Calculated properties

crystal & space group & case & functional & remark & result \\
\hline
Cs4Sb2O5 & Amm2, orthorhombic & - & r2SCAN & - & magnetization M 0.00 Bohr magnetons per atom \\
Pd/Au(111) with an interlayer of Rh and +2% strain on the slab & - & - & RPBE & - & normalized first moment of the d-projected DOS -1.83 eV \\
RbTa2AsS2 & P63/mmc & - & r2SCAN+rVV10 & - & D_calc 8.34 g/cm³; electronic density of states at the Fermi level N(EF) 0.15 per eV per atom \\
Rb2MgCl4 & I4/mmm, tetragonal & - & DD-RSH-CAM with spin-orbit coupling & - & calculated DD-RSH-CAM minimum direct gap minus fundamental gap 0.18 eV \\
DyFeNiSi2 & I-4m2, tetragonal & - & r2SCAN & 4f moments left out & magnetization M 0.00 Bohr magnetons per atom \\
Ac2PtAs & P4/mmm, tetragonal & - & r2SCAN & - & D_calc 9.45 g/cm³; cohesive energy per atom 5.30 eV/atom; electronic density of states at the Fermi level N(EF) 0.659 per eV per atom \\
double perovskite Ba2AgIO6 & - & - & r2SCAN+rVV10 & - & magnetization M 0.00 Bohr magnetons per atom \\
ordered Sn0.5Ge0.5S2 & C2/m, monoclinic & - & HSE06 & - & calculated band gap 1.92 eV \\
Ca2Ir2Si & C2/c, monoclinic & (110) surface & r2SCAN & - & surface energy σ 1.27 J/m² \\
B11 ZrAg & P4/nmm & (001) surface & PBE & - & electron work function 4.22 eV \\
Na2TiTeO6 & R3 & - & r2SCAN & - & magnetization M 0.00 Bohr magnetons per atom \\
CrBe & Pm-3m & no spin & PBE & - & cell volume per atom 9.8 A^3/atom \\
Ag2BiTaO6 & R-3, rhombohedral & (11-20) surface & r2SCAN+rVV10 & - & ionisation energy 6.28 eV \\
ScMg2 & P4/nmm, tetragonal & - & r2SCAN & - & cell volume per atom 23.3 A^3/atom \\
palladium homoepitaxy on the (100) surface at a growth temperature of 480 K and a growth rate of 0.1 ML/s & - & - & PBE hop and exchange barriers with kinetic Monte Carlo & - & atoms embedded in the seed layer by exchange 0.0 % \\
cadmium bromide (CdBr2) & I-42d, tetragonal & - & r2SCAN+rVV10 & - & magnetization M 0.00 Bohr magnetons per atom \\
NaMgIrH6 & F-43m, cubic & - & r2SCAN & - & ΔEf -0.45 eV/atom \\
Eu2O2Br & I4/mmm, tetragonal & - & r2SCAN & - & D_calc 6.54 g/cm³; energy relative to competing phases 64 meV per atom; cohesive energy per atom 5.26 eV/atom; electronic density of states at the Fermi level N(EF) 1.35 per eV per atom \\
LaHCl & R-3m & - & r2SCAN+rVV10 & - & layer exfoliation energy 12.6 meV Å⁻² \\
BaP3 & C2/m, monoclinic & - & r2SCAN+rVV10 & - & cell volume per atom 24.6 A^3/atom \\
Re4Ga3Si5 & P4mm, tetragonal & - & r2SCAN & - & ΔEf -0.29 eV/atom \\
10^19.84 cm⁻³ Ga-doped germanium grown at a temperature of 880 °C & - & - & HSE (25% exact exchange in Si, 33% in Ge) defect energies with mass action & an upper limit & log₁₀ of the concentration of compensating charges in cm⁻³ 12 \\
four-coordinate vacancy next to Y in HfO2 (Δμ(O) = −4.1 eV) & - & - & VASP (PBEsol, Makov-Payne) & Fermi level 2 eV below the conduction edge & formation energy 2.20 eV \\
WCrB6 & R3m, rhombohedral & (10-11) surface & r2SCAN & - & surface energy σ 2.77 J/m² \\